Simulation summary

| formula | space group | case | theory | remark | result |
|---|---|---|---|---|---|
| IrCo2AgAl4 | C2/m | C2/m order | HISS | doubtful: it includes the strain energy of another functional's geometry | energy relative to the R-3m order -29.95 meV/atom |
| α-UH2O4 | - | +2% biaxial strain in the (100) plane | r²SCAN | - | hole mass (harmonic mean over directions) 1.975 m_e; energy relative to the unstrained cell 2.484 meV/atom; mean in-plane stress, positive in tension 1.722 GPa |
| CoRu5Sn6 | C2/m, #12 | +2.4% biaxial strain in the (001) plane, other dimensions held | PBEsol | - | mean distance to the nearest neighbour 2.703 Å; shortest distance from Ru to its first shell of neighbours 2.679 Å; longest distance from Ru to its first shell of neighbours 2.889 Å |
| MoPt3Si2 | P4/mmm, #123 | - | SevenNet-l3i5 (machine-learned potential) | without LO-TO splitting | top optical phonon 374 cm⁻¹ |
| SnIn2Se2Te2 | Imm2, #44 | - | PET-MAD-S 1.6 (machine-learned potential) | - | lowest optical phonon at the zone centre (negative if imaginary) -71.69 cm⁻¹ |
| In4SeS2 | R-3m, #166 | - | r²SCAN+rVV10 | - | energy of formation -0.52 eV per atom |
| HfNbSe3Te | P3m1, #156 | - | r²SCAN+rVV10 | - | volume 24.9 Å³ per atom |
| MgCdZn2S4 | I-42m, #121 | - | SCAN+rVV10 | - | computed smallest direct gap 2.499 eV |